Computed values

When NbS [P4/nmm] is calculated with vdW-DF3-opt2, the density of electronic states g(E) within roughly 0.2 eV on either side of the Fermi level is 0.670 states/eV per atom.

We ran HSE06 hybrid DFT on C4TaTi2V3 [P-3m1] (P = 8 GPa) and found that its density of electronic states g(E) within roughly 0.2 eV on either side of the Fermi level is 0.302 states/eV per atom, its spin polarisation in the vicinity of the Fermi level is 13.71 % and its maximum local spin moment is 0.922 μB.

When Na2O4ScTi [P2/m] is calculated with GGA-PBEsol, the density of electronic states g(E) within roughly 0.2 eV on either side of the Fermi level is 0.370 states/eV per atom, the spin polarisation in the vicinity of the Fermi level is 65.27 % and the maximum local spin moment is 0.691 μB.

When BaGa2PtZn [I-4m2] is calculated with vdW-DF2, the density of electronic states g(E) within roughly 0.2 eV on either side of the Fermi level is 0.470 states/eV per atom.

When Pd6BiTe2 [I4mm] is calculated with GGA-PBEsol, the density of electronic states g(E) within roughly 0.2 eV on either side of the Fermi level is 0.635 states/eV per atom.

We ran GGA-PBEsol on GeNiRu3Si2Zr2 [Amm2] and found that its density of electronic states g(E) within roughly 0.2 eV on either side of the Fermi level is 0.623 states/eV per atom.

We ran r2SCAN meta-GGA on Hf5Mn4Co [P4/mmm] (on the lattice of Ti5Mn4Co) and found that its density of electronic states g(E) within roughly 0.2 eV on either side of the Fermi level is 0.845 states/eV per atom.

When CoLaSn6 [P4/mmm] (P = 0.5 GPa) is calculated with OFR2, the density of electronic states g(E) within roughly 0.2 eV on either side of the Fermi level is 0.802 states/eV per atom.

When B3Cr2 [Cmcm] is calculated with SCAN+rVV10, the density of electronic states g(E) within roughly 0.2 eV on either side of the Fermi level is 0.551 states/eV per atom.

We ran HSE06 hybrid DFT on IrTe4Zr [P2/m] and found that its density of electronic states g(E) within roughly 0.2 eV on either side of the Fermi level is 0.329 states/eV per atom.

When Rh2Ta [Cmcm] is calculated with GGA-PBEsol, the density of electronic states g(E) within roughly 0.2 eV on either side of the Fermi level is 0.665 states/eV per atom and the E − E(Pnma) is 29.27 meV atom⁻¹.

When MnSe2Te4W2 [P3m1] is calculated with DFT-LDA (remark: not the ground state), the density of electronic states g(E) within roughly 0.2 eV on either side of the Fermi level is 0.326 states/eV per atom, the spin polarisation in the vicinity of the Fermi level is -46.15 % and the maximum local spin moment is 2.686 μB.

When CuHf3PtZr3 [R3] is calculated with optPBE-vdW, the density of electronic states g(E) within roughly 0.2 eV on either side of the Fermi level is 1.239 states/eV per atom.

We ran rSCAN on Co2NiRu [Cm] and found that its density of electronic states g(E) within roughly 0.2 eV on either side of the Fermi level is 1.046 states/eV per atom, its mean Fermi velocity ⟨v_F⟩ is 2.814 10⁵ m/s, its spin polarisation in the vicinity of the Fermi level is -35.16 % and its maximum local spin moment is 1.918 μB.

When Nb2AlN [P63/mmc] (-1.2% biaxial strain in the (10-10) plane) is calculated with GGA-PBEsol, the density of electronic states g(E) within roughly 0.2 eV on either side of the Fermi level is 0.298 states/eV per atom, the strain-induced change in total energy is 4.767 meV atom⁻¹ and the average in-plane stress (tensile positive) is -4.530 GPa.

We ran WC on Ge2MoSi4Zr2 [C2] (P = 6 GPa) and found that its density of electronic states g(E) within roughly 0.2 eV on either side of the Fermi level is 0.254 states/eV per atom.